PrPd2Si2 (101) surface in I4/mmm, No. 139, terminated by a half layer of Pr over Pd by r²SCAN -> direction-averaged surface stress (tensile positive) 1.2 N/m
beta-ZnMoO4 (111) surface, terminated by O over O by r²SCAN -> Δz of surface O (positive away from the slab center) 0.14 Å
wurtzite GaP, Ga and P on each other's sites, charge: 0 by r²SCAN -> formation energy of a pair of neighbouring anti-site defects 3.08 eV
thortveitite-type Sc2Ge2O7 in C2/m, interstitial H by DD-RSH-CAM (remark: The perfect crystal gains by a distortion that a defect or a carrier set off in another calculation, so it is probably unstable at 0 K, and these numbers are for the undistorted form) -> (+/-) CTL above the VBM 5.84 eV, (+/-) CTL below the CBM 2.20 eV
sanbornite (BaSi2O5), neutral Ba vacancy, Ba-rich by r²SCAN -> energy of formation 11.94 eV
Cu2InAlS4 in I-42m, Tb on In's site, in the growth that favours it most by r2SCAN with HSE06 band edges -> energy of defect formation with the Fermi level at the gap centre 0.81 eV
ilmenite-type MgSnO3 in R-3, No. 148, Al substituting for Mg by HSE (remark: further charges may be stable) -> (+/0) CTL above the VBM 4.47 eV, (+/0) CTL below the CBM 0.04 eV
In0.622Al0.378Sb in F-43m, random alloy by r2SCAN+rVV10 -> heat of formation -0.21 eV per atom